Calculated properties

r2SCAN+rVV10 with HSE06 band edges run on tetragonal MgGeP2 (001) covered by tetragonal BaHfN2 (001) finished: valence offset (film less substrate) = -0.922 eV, conduction offset (film less substrate) = -0.865 eV
r2SCAN+rVV10 with HSE06 band edges run on bilayer with SnS on top of MoSe2 finished: electron barrier from the lower sheet into the upper = 0.775 eV
r2SCAN+rVV10 run on cubic YPd3 (100) covered by tetragonal Ta2B (001) finished: work of separation = 5.03 J/m², shortest distance across = 2.60 Å, contact potential = 0.192 eV
r2SCAN+rVV10 run on tetragonal CuGaS2 (110) covered by cubic NdN (100) finished: work of separation = 1.13 J/m², shortest distance across = 1.96 Å, interface dipole = -2.60 eV
r2SCAN run on Y2MgNi16 [R3m, rhombohedral] finished: density = 7.98 g/cm³, energy above competing phases = 24 meV/atom, cohesive energy = 4.63 eV/atom, states at Fermi level = 1.02 per eV per atom
a dielectric-dependent hybrid with spin–orbit coupling run on PbTiO3/La0.5Bi0.5AlO3 on NaTaO3(001) (remark: this method failed a lab check: barrier for electrons) finished: electron barrier from the first layer into the second = 1.29 eV
r2SCAN with HSE06 band edges run on CdRh in contact with a-SiO2 (remark: a learned potential made the glass; doubtful) finished: hole barrier = 5.35 eV
r2SCAN+rVV10 with HSE06 band edges run on P63/mmc Zr(0001) on Fd-3m Ge(100) (remark: this method failed a lab check: a barrier's change between two metals on one substrate) finished: electron barrier = 0.558 eV, hole barrier = 0.113 eV
r2SCAN+rVV10 with HSE06 band edges run on tetragonal Pd4Se (001)/tetragonal MgGeAs2 (001) (remark: this method failed a lab check: a barrier's change between two metals on one substrate) finished: electron barrier = 0.883 eV, hole barrier = 0.630 eV
r2SCAN+rVV10 with HSE06 band edges run on R-3m KNdTe2(10-14) on P42/mnm SnO2(100) (remark: 4f levels left out) finished: valence offset (film less substrate) = 3.22 eV, conduction offset (film less substrate) = 1.95 eV
HSE06 with r2SCAN's spin-orbit shift run on arsenene on Sb2Te3 finished: theoretical lower sheet's gap = 0.718 eV, theoretical upper sheet's gap = 2.12 eV
r2SCAN+rVV10 run on cubic Si (111) covered by tetragonal BaHI (001) finished: shortest distance across = 2.74 Å
r2SCAN+rVV10 run on bilayer with HfS2 on top of phosphorene finished: binding energy = 16.4 meV/Å², spacing = 3.40 Å, interface dipole = 0.0823 eV
r2SCAN+rVV10 run on P-3m1 Pr2O2Se(01-11) on I-42d CuInS2(101) finished: work of separation = 0.674 J/m², shortest distance across = 2.06 Å, interface dipole = -0.848 eV
r2SCAN+rVV10 run on P4/nmm TaMoN(001) on Fm-3m Cu(100), fit 3 finished: work of separation = 2.21 J/m², shortest distance across = 2.19 Å, contact potential = -1.71 eV
HSE06 with spin–orbit coupling run on CdS0.1875Se0.625Te0.1875/CdSe on Hg0.5625Mg0.4375Se(001) finished: electron barrier from the first layer into the second = -0.0698 eV, hole barrier from the first layer into the second = 0.185 eV, theoretical first layer's gap = 1.26 eV, theoretical second layer's gap = 1.38 eV